Computed values

- tetragonal Sc₄TiN₄ in I4/m: r2SCAN+DMFT at 600 K with no U on the anions DMFT optical conductivity integrated up to 0.5 eV, normalized to the band-structure value 99 %, visible light transmittance of a 10 nm metal film (DMFT) 57 %, solar-weighted absorptance of a smooth, flat surface from dynamical mean-field theory 55.4 %, optical absorption coefficient α at λ = 5000 nm (DMFT) 30.9 per μm, DMFT reflectance at 5000 nm 90 %, E_g from paramagnetic DMFT optics 0.0 eV
- orthorhombic HfTiN in Cmmm: r2SCAN+DMFT at 600 K with no U on the anions DMFT optical conductivity integrated up to 0.5 eV, normalized to the band-structure value 98 %, light transmittance τ_v (10 nm film, DMFT) 28.7 %, DMFT solar absorptance of a flat metal surface 48 %, optical absorption coefficient α at λ = 633 nm (DMFT) 52.1 per μm, DMFT reflectance at 633 nm 48 %, E_g from paramagnetic DMFT optics 0.0 eV
- hexagonal GaTi₃N₂ in P6₃/mmc: r2SCAN+DMFT at 600 K with no U on the anions DMFT optical conductivity integrated up to 0.5 eV, normalized to the band-structure value 102 %, light transmittance τ_v (10 nm film, DMFT) 27 %, DMFT solar absorptance of a flat metal surface 39 %, optical absorption coefficient α at λ = 633 nm (DMFT) 76.8 per μm, DMFT reflectance at 633 nm 63 %, E_g from paramagnetic DMFT optics 0.0 eV
- PtTi3N2 in P63/mmc: r2SCAN+DMFT at 600 K with no U on the anions DMFT optical conductivity integrated up to 0.5 eV, normalized to the band-structure value 94 %, light transmittance τ_v (10 nm film, DMFT) 27 %, DMFT solar absorptance of a flat metal surface 38 %, optical absorption coefficient α at λ = 633 nm (DMFT) 68.5 per μm, DMFT reflectance at 633 nm 58 %, E_g from paramagnetic DMFT optics 0.0 eV
- monoclinic Ti₁₁O₁₄ in C2/m: r2SCAN+DMFT at 600 K with no U on the anions DMFT optical conductivity integrated up to 0.5 eV, normalized to the band-structure value 90 %, visible light transmittance of a 10 nm metal film (DMFT) 62 %, solar-weighted absorptance of a smooth, flat surface from dynamical mean-field theory 29.1 %, optical absorption coefficient α at λ = 5000 nm (DMFT) 38.7 per μm, DMFT reflectance at 5000 nm 91 %, E_g from paramagnetic DMFT optics 0.0 eV
- rhombohedral Ti₄CN₃ in R-3m: r2SCAN+DMFT at 600 K with no U on the anions DMFT optical conductivity integrated up to 0.5 eV, normalized to the band-structure value 91 %, visible light transmittance of a 10 nm metal film (DMFT) 62 %, solar-weighted absorptance of a smooth, flat surface from dynamical mean-field theory 38.5 %, optical absorption coefficient α at λ = 5000 nm (DMFT) 57.8 per μm, DMFT reflectance at 5000 nm 95 %, E_g from paramagnetic DMFT optics 0.0 eV
- tetragonal NiTaO₄ in I4₁md: r2SCAN+DMFT at 600 K with no U on the anions (remark: as a metal, which may be false) DMFT optical conductivity integrated up to 0.5 eV, normalized to the band-structure value 32 %, visible light transmittance of a 10 nm metal film (DMFT) 63 %, solar-weighted absorptance of a smooth, flat surface from dynamical mean-field theory 74.7 %, optical absorption coefficient α at λ = 5000 nm (DMFT) 3.3 per μm, DMFT reflectance at 5000 nm 39 %, E_g from paramagnetic DMFT optics 0.0 eV
- monoclinic Na₃Ti₈O₁₆ in Pm: r2SCAN+DMFT at 600 K with no U on the anions DMFT optical conductivity integrated up to 0.5 eV, normalized to the band-structure value 55 %, visible light transmittance of a 10 nm metal film (DMFT) 93 %, solar-weighted absorptance of a smooth, flat surface from dynamical mean-field theory 84.3 %, optical absorption coefficient α at λ = 5000 nm (DMFT) 11.2 per μm, DMFT reflectance at 5000 nm 48 %, E_g from paramagnetic DMFT optics 0.0 eV
- triclinic Li₃ZnNb₄O₁₂ in P1: r2SCAN+DMFT at 600 K with no U on the anions DMFT optical conductivity integrated up to 0.5 eV, normalized to the band-structure value 89 %, light transmittance τ_v (10 nm film, DMFT) 92.4 %, DMFT solar absorptance of a flat metal surface 83 %, optical absorption coefficient α at λ = 633 nm (DMFT) 3.8 per μm, DMFT reflectance at 633 nm 9 %, E_g from paramagnetic DMFT optics 0.0 eV